First-principles data

GaIn6N2As5 [R3m] by DFT-PBEsol → atomic volume 23.5 Å^3/atom